Computed values

Calculations on a near-interface Si vacancy in a pseudomorphic Si0.75Ge0.25/Si(001) heterostructure (7.5 Å into the Si from interface 1, at a site bonded to 4 Si, Fermi level at the VBM of Si0.75Ge0.25, against Si) with HSE (remark: one site in one model; not checked against measurements) yield an E_f (q = +2) of 4.49 eV, an E_f (q = +1) of 4.32 eV, an E_f (q = 0) of 4.22 eV, an E_f (q = -1) of 4.69 eV and an E_f (q = -2) of 5.31 eV.
With r2SCAN+rVV10//rev-vdW-DF2, we obtain for the elementary step CH3CH2CH* + * → CH3CH2C* + H* on Ru(10-15) (remark: the same calculation in rev-vdW-DF2 missed its lab check) an activation energy (Ea) relative to the adsorbed reactant state of 0.11 eV.
Calculations on Rh_4 on clean distorted-cubic TaN(100) (lowest total energy among the structures sampled, no cluster-surface reaction) with r2SCAN+rVV10 (remark: this method missed its lab check; the slab's magnetism may be an artefact; a soft, vacancy-free slab, unlike the real crystal) yield a −E_form per atom of the adsorbed cluster, relative to isolated adatoms (positive = stable) of 0.34 eV, an E_(N−1) + E1 − EN (adsorbed clusters and isolated adatom) of 0.83 eV, a formation energy per atom with respect to bulk metal of 0.97 eV, a binding energy per atom relative to free atoms (positive = bound) of 4.82 eV and an energy required to break up into separate 2- and 2-atom clusters on the surface of 0.75 eV.
Calculations on the etch step (*O)3Si(OCH3) + HF(g) + H2O(g) → (*O)2SiF(OCH3) + *OH + H2O(g) (HF breaking the Si-O back bond, with H2O as the proton's relay) on low-cristobalite SiO2(101) carrying 4.9 single silanol (≡Si–OH) sites per nm² (1.63 nm² slab model) with rev-vdW-DF2//r2SCAN+rVV10 (remark: not checked against measurements; a better way to the gas may need less; the product is barely a minimum) yield a desorption energy E_des of the volatile product of 0.54 eV.
With CCSD(T)//ωB97X-D3(BJ), we obtain for the gas-phase dissociative ionization e⁻ + Zn(OEt) → Zn + OEt⁺ (rearranged) + 2 e⁻ (remark: not checked against measurements) a 0 K thermochemical limit for the reaction of 7.61 eV.
With rev-vdW-DF2, we obtain for SiBr/Mo(321) a net QTAIM charge on the adsorbate of -0.41 e, an adsorption-induced work function shift Δφ for a surface area of 1.11 nm² per adsorbate of 0.42 eV and a highest unscaled harmonic adsorbate frequency ω_max of 474 cm^-1.
Calculations on substitutional Mn (MnSi) in diamond cubic Si (space group #227) (charge-state-specific ground-state geometry) with DD-r2SCAN yield a P_min (q = -1, EF at VBM), lowest principal value of the elastic dipole tensor Pij (P > 0 for expansion) of -1.8 eV, a P2 (principal elastic dipole components ordered P1 ≤ P2 ≤ P3, positive = expansive), q = -1, EF = E_VBM of 5.3 eV and a maximum eigenvalue of the elastic dipole tensor Pij for q = -1 and EF = E_VBM (positive = expansive) of 5.3 eV.
Calculations on H on O's site in rutile SnO2 (space group P42/mnm) (charge +1, no free-carrier scattering, 1e20 defects/cm³, averaged over directions) with PBEsol (partly with r2SCAN force constants) + T-matrix and Boltzmann transport (remark: the same calculation in r2SCAN missed its lab check on dopants that give free carriers; the defect's scattering is probably a little low; rough, as a distortion around the defect is nearly unstable) yield a lattice thermal conductivity κL at 300 K including only the force-constant perturbation of the defect of 25.6 W/m·K.